PBEsol run on β-cobalt finished: unit cell dimension a = 3.465 angstrom [measured: a = 3.55 Å (β, fcc)]